crystal  symmetry  case  theory  result
SiO2  #5  -  GGA-PBEsol  minimum first-shell coordination distance d_min of O 1.611 Å; largest O–ligand distance in the first coordination shell 1.645 Å
InNbCGe  #160  on the lattice of GaNbCGe  DFT-LDA  electronic DOS in a window of about ±0.2 eV centered on the Fermi energy 0.463 states/eV per atom; Fermi velocity averaged over the Fermi surface 5.731 10⁵ m/s